DFT results

## In4BiSb3 (I4mm), at 1 GPa
GGA-PBEsol results
average DOS within approximately ±0.2 eV of the Fermi level: 0.296 states/eV per atom